First-principles data

| Compound | Space group | Theory | Remark | Mixing energy relative to TeO₂ and SeO₂ in the P41212 structure [meV per atom] |
|---|---|---|---|---|
| orthorhombic TeSeO₄ | C222₁, no. 20 | HSE06 | doubtful: it includes the strain energy of another functional's geometry | 11.75 |